First-principles data

O migration along a Σ3 [1-10](112) symmetric tilt boundary of bcc-Mo by RPBE (remark: the same calculation in r2SCAN missed its lab check) -> interstitial O migration energy along [1-10] 0.85 eV, interstitial O migration energy along [11-1] 1.13 eV